Calculated properties

According to r²SCAN, the Nb vacancy at the unstable stacking fault for 1/2[1-11](110) slip in niobium (Nb) (No. 229) has a ΔV_rel at a site remote from the fault plane of -8.0 Å³.
According to HSE06, the (v_O + Si_Ga) complex in IGZO (InGaZnO4) (No. 10) (cation-ordered structure, O site coordinated by 2 Ga + 2 Zn, average distance 1.99 Å, total magnetic moment 1 μB for q = +2 and 0 μB for q = +1, metastable configuration for q = +2) (remark: one charge is never the lowest (negative U); the pair isn't bound at some charges; from an extrapolated curve; such barriers missed their lab check, and real ones can be far lower) has a classical electron capture barrier at charge +2 from the configuration coordinate diagram of 0.01 eV.
According to r²SCAN, the Σ7 (321)[-111] symmetric tilt grain boundary in fcc Al (pulled along its normal at 0 K with the lateral lattice held, 52-site bicrystal 4.9 Å across at its narrowest with boundaries 14 Å apart, 450 eV cutoff, strain counted from the clean bicrystal's length, tension positive) has a normal traction at 16.5% strain of 9.4 GPa.
According to r2SCAN ΔSCF on r2SCAN+rVV10 geometries, a Br atom (bonded to Br) of intact adsorbed Br2 on β-Si3N4 (0001) facet functionalized with NH2 at 6.0/nm² and NH at 6.0/nm² (surface coverage 0.67 nm⁻²) (remark: not checked against measurements; less sure, as electrons probably drifted into a level that the hole pulls down) has a ΔBE(Br 3d5/2) vs. Br bonded to Br in Br2(g) of -4.76 eV and a screening contribution to the Br 3d5/2 binding energy shift vs. Br bonded to Br in gaseous Br2 of -2.09 eV.
According to r2SCAN on r2SCAN+rVV10 geometries, an N atom (bonded to 2 C, and to Ru of the surface) of intact adsorbed imidazole on bare Ru(0001) (coverage 0.99 per nm²) has a Bader atomic charge q(N) in the electronic ground state of -1.13 e, a final-state Bader charge of N, including the core-hole charge of -1.15 e and an increase in the adsorbate's Bader electron population with the core hole (an overestimate of the charge transfer) of 0.84.
At the RPBE-D3//r2SCAN+rVV10 level, F2 adsorbate on 4H-SiC(0001) with a complete Si–H termination layer (coverage 1.02 per nm², reacted: split into F (on Si) and HF (with H from the surface, unbound), 1 F-F bond opened) (remark: not checked against measurements; other products may be lower) shows a reactive adsorption energy from the gas (negative if exothermic) of -6.77 eV.
At the optB88-vdW//rev-vdW-DF2 level, the decomposition of surface-bound CH2NC(CH3)NC to surface-bound CHNC(CH3)NC and hydrogen adatom on Ni(111) (remark: not checked against measurements) shows a reaction energy with each species adsorbed separately of -0.07 eV.
According to r2SCAN+rVV10, the reaction SiH3Cl(g) → SiH2Cl* + H* (dissociative adsorption; SiH2Cl goes to the Si rest atom and H to the Si adatom) at an adatom and the nearest rest atom (bare Si and bare Si) on clean Si(111)-2×2 with adatoms (computational cell spanning 1.54 nm^2) (remark: so low a frequency is only rough) has a lower bound on the magnitude of the unstable-mode frequency at the transition state of 83 cm-1.
According to rev-vdW-DF2, the reaction MoF2* + H* → MoF* + HF* on Mo(111) (remark: this method missed its lab check) has an E_TS − E_IS, with the reactants adsorbed separately as the initial state of 1.71 eV.
According to r2SCAN+rVV10//rev-vdW-DF2, the surface reaction SiFI_ads → SiI_ads + F_ads on NiSi(111), Ni/Si termination (remark: the same calculation in rev-vdW-DF2 missed its lab check; the surface itself rearranges; an adsorbate has partly split) has an energy barrier for the surface reaction from the adsorbed initial state of 1.13 eV.
At the HSE06 on r2SCAN geometries level, an O atom (bonded to 3 In and 1 Ga; to 2 In and 1 Ga without the defect; 3.67 Å from the defect) at an O vacancy (charge +2; the missing O was bonded to 2 In and 1 Ga; nearest metals In at 2.1 Å, In at 2.2 Å, Ga at 2.2 Å, In at 3.2 Å and In at 3.9 Å) in amorphous indium gallium zinc oxide with an atomic ratio of In:Ga:Zn = 4:1:1 (remark: such values missed their lab check; a learned potential made the glass) shows a C_Q (e²qQ/h) of ¹⁷O of -2.81 MHz.
According to transition-state theory on HSE06-D3(BJ)//r2SCAN+rVV10, the reaction OH* + BuNH2 → C4H10N* + H2O (BuNH2 = butylamine) on non-crystalline SiO2 with 4.1 surface OH groups per square nanometer (A = 1.45 nm², P = 10 Pa) (remark: r2SCAN+rVV10 missed its lab check on sticking probabilities; a lower path may exist; one patch of a glass that a learned potential made; the slab has a lower form) has an activation energy for reaction out of the adsorbed state from the Arrhenius equation at 250 °C of 1.74 eV, a log10 k_fwd (k_fwd in s⁻¹, adsorbed reactant) at 250 °C of -4.3, a log k_b (base 10, backward reaction, s⁻¹) at 250 °C of 8.5 and a log10 of the reactive uptake coefficient at 250 °C of -10.1.
At the optB88-vdW//rev-vdW-DF2 level, CH3(ads) on Rh(111) (periodic surface cell of 1.01 square nanometres) (remark: a forced packing, past saturation) shows an average adsorption energy per adsorbate at a coverage of 10.9 nm⁻² (negative if bound) of -1.53 eV and an average adsorption energy per adsorbate at a coverage of 11.9 nm⁻² (negative if bound) of -1.34 eV.
According to LC-ωPBE-D3(BJ)/SMD//B3LYP-D4 with no outer waters, the aqueous conversion of [Ag(C3H4N2)(OH)] (linear, singlet, ligand bound by 1 ring N, protonated at ring N) to [Ag(C3H3N2)(H2O)] (linear, singlet, ligand bound by 1 ring N) (balanced by liquid water; ligand, in any protonation state: pyrazole) (remark: not checked against measurements) has a Gibbs energy change under standard-state conditions at 25 °C of 13.4 kJ/mol.
At the detailed balance with unit sticking on optB88-vdW//rev-vdW-DF2 level, AlBr(ads) on Al3Ti(110) with Al termination (remark: the same calculation in rev-vdW-DF2 missed its lab check on binding energies) shows a log10(k_des/s⁻¹) at 200 °C of -4.9, a log10(k_des/s⁻¹) at 300 °C of -1.3 and a log10(k_des/s⁻¹) at 400 °C of 1.2.
According to HSE06 on r2SCAN+rVV10 geometries, a freestanding (100)-oriented Hf0.5Zr0.5O2 thin film 6 cation layers thick, cut from the ferroelectric orthorhombic Pca2_1 phase ([001] polar axis, layer-by-layer Hf/Zr ordering, peroxide-type O adsorption on both faces (2 added O per face per 26 Å²)) (remark: not checked against measurements; the k-mesh can miss a band edge) has an EA (bulk band edge, positive polar face) of 4.22 eV and an electron affinity of the P− face measured from the bulk E_C of 4.38 eV.